r²SCAN+rVV10 predicts that Rb4Np3PuSe8 (space group R-3m) has a formation energy of -1.81 eV/atom. HSE predicts that LaY3Sb4 (space group Cmmm, No. 65) has a calculated band gap of 0.00 eV. r²SCAN predicts that Y2FePdC (space group P4/mmm) has a calculated band gap of 0.00 eV. r²SCAN gives YPtZn2Ga (space group Imm2, No. 44) an interband ε2 (3 eV) of 13 and an interband ε2 (5 eV) of 6.9. r²SCAN+rVV10 gives TiSiTe (space group P4/nmm, No. 129) a nearest neighbours (Si–Si) of 2.50 Å, a nearest neighbours (Ti–Si) of 2.66 Å and a nearest neighbours (Ti–Te) of 2.82 Å. r²SCAN+U gives Sr2GdWO6 (space group C2/m, No. 12) a hole mass (at 3° from c) of 3.1 m_e, a hole mass (along b) of 3.2 m_e and a hole mass (at 3° from the normal to the bc plane) of 30 m_e. r²SCAN predicts that SrAu2Ga (space group Pnma, No. 62) has a nearest neighbours (Au–Ga) of 2.61 Å and a nearest neighbours (Sr–Au) of 3.19 Å. r²SCAN gives Ba3Ni4Ga4 (space group I-43m, No. 217) a mean Bader charge (Ba) of 1.10 e, a mean Bader charge (Ni) of -0.48 e and a mean Bader charge (Ga) of -0.35 e. r²SCAN predicts that Ag6(TeO6)(O2) (space group R-3, No. 148) has an electrons per atom (filled shells, Ag 4d) of 9.8, a band centre from the valence band top (filled shells, Ag 4d) of -2.96 eV, an electrons per atom (filled shells, Te 5s) of 0.7, a band centre from the valence band top (filled shells, Te 5s) of -10.69 eV, an electrons per atom (filled shells, Te 5p) of 1.3 and a band centre from the valence band top (filled shells, Te 5p) of -6.60 eV. r²SCAN predicts that Pd14PtCu (space group Amm2, No. 38) has a volume of 14.8 Å³/atom. r²SCAN predicts that V2FePt2 (space group C2/m, No. 12) has a mean Bader charge (V) of 1.13 e, a mean Bader charge (Fe) of 0.26 e and a mean Bader charge (Pt) of -1.26 e. HSE predicts that C16H10BrF3N2O (space group P-1, No. 2) has a calculated least direct gap of 4.20 eV and a calculated band gap with spin-orbit coupling of 4.15 eV. r²SCAN gives Nb6MnAs2 (space group P-62m) (remark: metallic, and in good metals electrons carry most of the heat) a bulk over shear modulus of 2.16, a longitudinal sound speed of 5.90 km/s, a transverse sound speed of 3.16 km/s, a mean sound speed of 3.52 km/s, a Debye temperature of 411 K and a minimum lattice thermal conductivity of 1.0 W/(m K). r²SCAN predicts that Cs3Re2SF10 (space group I4/mmm) has a sizes of spin moments (with spin-orbit coupling, Re) of 0.67 μB. r²SCAN gives BaHo2ZnO5 (space group Pnma, No. 62) (remark: 4f levels left out) a calculated least direct gap of 3.64 eV. r²SCAN+U predicts that CeCl2F (space group C2/c, No. 15) has a field gradient Vzz (Cl) of -5.82 ×10²¹ V/m², a field gradient's asymmetry (Cl) of 0.56, a quadrupole coupling size (Cl) of 11.5 MHz, a highest NQR line (Cl) of 6.04 MHz, a field gradient Vzz (F) of 4.90 ×10²¹ V/m² and a field gradient's asymmetry (F) of 0.34.